According to r2SCAN+rVV10, the (301) surface plane of PbLi$_{2}$SiTe$_{4}$ (I$\bar{4}$2m) (remark: perhaps lowered by a distortion) has a surface energy of 0.40 J/m².
At the HSE06 level, Sr$_{3}$Ni$_{2}$O$_{5}$ (strontium nickel oxide) (Immm) shows a highest vibration at Γ, without the longitudinal shift, in HSE06 of 634 cm⁻¹, a strength of the strongest infrared line in HSE06 of 1658 km/mol per formula unit, a strength per volume of all the infrared lines in HSE06 of 47.42 km/mol per Å³ and a share of the strongest infrared line in the strength of all, in HSE06 of 26 %.
According to r2SCAN+rVV10, the (401) surface plane of SnRb$_{2}$Br$_{2}$F$_{2}$ (Pnma) has a surface energy of 0.22 J/m².
According to PBEsol, TaC (P63/mmc) has a resistivity times mean free path of 24.0 10⁻¹⁶ Ω m², a resistivity times mean free path, along the best axis of 23.5 10⁻¹⁶ Ω m², a resistivity times mean free path, along the worst axis of 24.2 10⁻¹⁶ Ω m² and a spin polarisation of the current, negative for the minority spin of 0.00 %.
According to r²SCAN, the (20$\bar{2}$1) surface plane of Al$_{3}$Lu$_{2}$C$_{3}$N (P6$_{3}$/mmc) (remark: perhaps lowered by a distortion) has a surface energy of 2.06 J/m².
At the r²SCAN level, LaRu$_{2}$RhB$_{2}$ (lanthanum ruthenium rhodium boride) (Cccm) shows a shear modulus of 110 GPa and a Young's modulus of 282 GPa.
According to r²SCAN, YZr4N6 (Cmcm) has a shear modulus of 128 GPa and a Young's modulus of 320 GPa.
According to r²SCAN, Mg2TiB6 (P6/mmm) has a density of 3.23 g/cm³, an energy above competing phases of 18 meV/atom, a cohesive energy of 5.50 eV/atom and a states at Fermi level of 0.21 per eV per atom.